Crystal, Symmetry, Theory, Remark, Energy of mixing from YAgSeTe and YAgSTe in the R-3m structure [meV/atom]
Ag4SSe3Te4Y4, Cm, HSE06, doubtful: it includes the strain energy of another functional's geometry, 3.491